Calculated properties

## Zr2Co2Ga [Immm]
r2SCAN results
mean atomic volume: 16.0 Å3/atom

## K2Pd(CO3)2 [C2/m]
r²SCAN shifted to the HSE06 gap results
optical absorption edge at 1 μm⁻¹ (direct transitions only): 3.62 eV
computed absorption onset relative to the band gap: 0.88 eV
optical absorption edge at 10 μm⁻¹ (direct transitions only): 5.13 eV
linear absorption coefficient (direct transitions, 589 nm): 0.00 per μm
ideal PCE at 0.5 μm absorber thickness (direct transitions only): 1.5 %

## LaPd2Au3 [P6/mmm]
r2SCAN results
mean atomic volume: 19.9 Å3/atom

## Ti4TaFe5 [P4/mmm]
r2SCAN results
mean Bader charge on titanium atoms: 1.29 e
mean Bader charge on tantalum atoms: 0.81 e
mean Bader charge on iron atoms: -1.20 e

## ordered Hf0.5Zr0.5IrAs [Pm]
HSE06 results
computed minimum direct energy gap: 0.61 eV
computed fundamental gap including spin–orbit effects: 0.43 eV
computed minimum direct band gap with spin-orbit coupling: 0.43 eV

## VS3 [P21/m]
HSE06 results
computed minimum direct energy gap: 1.85 eV

## Cs2Pr2PaSe6 [C2/m]
r²SCAN+rVV10 results
minimum Pa–Se interatomic distance: 2.87 Å
minimum Pr–Se interatomic distance: 2.99 Å
minimum Cs–Se interatomic distance: 3.61 Å

## Y2MgF8 [C2/m]
r2SCAN results
electron effective mass: 0.83 m_0